First-principles data

HSE06+D3(BJ) gives Cu2Te3 [R-3m] a calculated E_gap of 0.00 eV.